## ScSi/GaSb(110) interface
r²SCAN results
interface energy: 0.468 J/m²

## Tb/BeTe(110) interface
r²SCAN results
interface energy: -1.30 J/m²